Computed values

- SrPtIn2 (Cmcm): r2SCAN theoretical density 8.65 g/cm^3, formation energy with respect to competing phases -33 meV per atom, energy of cohesion 3.87 eV/atom, electronic DOS g(EF) 0.41 per eV per atom
- Lu7Ni2Te2 (lutetium nickel telluride) (No. 44): r2SCAN theoretical density 9.91 g/cm^3, formation energy with respect to competing phases -8 meV per atom, energy of cohesion 4.72 eV/atom, electronic DOS g(EF) 0.69 per eV per atom
- Zn2SnGeN4 (No. 31): r²SCAN+rVV10 theoretical density 6.39 g/cm^3, formation energy with respect to competing phases 10 meV per atom, energy of cohesion 4.00 eV/atom
- CrNbI6 (chromium niobium iodide) (No. 162): r2SCAN theoretical density 4.77 g/cm^3, formation energy with respect to competing phases 41 meV per atom, energy of cohesion 2.79 eV/atom